First-principles data

According to PBE0-D4//rev-vdW-DF2, solid Al2Ni(acac)4(OiPr)4 (molecular crystal, space group Ccce, 2 formula units per primitive cell) (remark: the same calculation in rev-vdW-DF2 missed its lab check on differences between like compounds; melting and decomposition are ignored; this method overstates metal-organics' vapor pressures, on average over tenfold; a very soft mode may overstate the entropy and pressure) has a vapour pressure at 25 °C expressed as log₁₀(p/Pa) of -6.4, a vapour pressure at 200 °C expressed as log₁₀(p/Pa) of 3.9, a vapour pressure at 250 °C expressed as log₁₀(p/Pa) of 5.6, a vapour pressure at 300 °C expressed as log₁₀(p/Pa) of 6.9 and a sublimation point at 1 Torr of 429 K. At the r2SCAN-D4//rev-vdW-DF2 level, solid Ti(C6H10NO2)2(OtBu)2 (C6H10NO2 has SMILES CC([O-])=CC(=O)N(C)C) (molecular crystal, space group C2/c, 2 formula units per primitive cell) (remark: the same calculation in rev-vdW-DF2 missed its lab check on differences between like compounds; melting and decomposition are ignored; this method overstates metal-organics' vapor pressures, on average over tenfold) shows a vapour pressure at 25 °C expressed as log₁₀(p/Pa) of -3.2, a vapour pressure at 100 °C expressed as log₁₀(p/Pa) of 1.5, a vapour pressure at 150 °C expressed as log₁₀(p/Pa) of 3.7, a vapour pressure at 200 °C expressed as log₁₀(p/Pa) of 5.5 and a sublimation point at 1 Torr of 385 K. According to PBE0-D4//rev-vdW-DF2, solid Zr(C6H10NO)2(NEt2)2 (C6H10NO has SMILES CN=C(C)C=C(C)[O-]) (C2/c molecular crystal with 2 formula units in the primitive unit cell) (remark: the same calculation in rev-vdW-DF2 missed its lab check on differences between like compounds; melting and decomposition are ignored; this method overstates metal-organics' vapor pressures, on average over tenfold) has a vapour pressure at 25 °C expressed as log₁₀(p/Pa) of -0.1, a vapour pressure at 100 °C expressed as log₁₀(p/Pa) of 3.7, a vapour pressure at 150 °C expressed as log₁₀(p/Pa) of 5.5, a vapour pressure at 200 °C expressed as log₁₀(p/Pa) of 6.8 and a sublimation point at 1 Torr of 338 K. According to PBE0-D4//rev-vdW-DF2, Fe3(CO)9S2 in solid form (P-1 molecular crystal with 2 formula units in the primitive unit cell) (remark: the same calculation in rev-vdW-DF2 missed its lab check on differences between like compounds; melting and decomposition are ignored; this method overstates metal-organics' vapor pressures, on average over tenfold; a very soft mode may overstate the entropy and pressure) has a vapour pressure at 0 °C expressed as log₁₀(p/Pa) of -1.0, a vapour pressure at 25 °C expressed as log₁₀(p/Pa) of 0.7, a vapour pressure at 50 °C expressed as log₁₀(p/Pa) of 2.0, a vapour pressure at 100 °C expressed as log₁₀(p/Pa) of 4.2 and a sublimation point at 1 Torr of 325 K.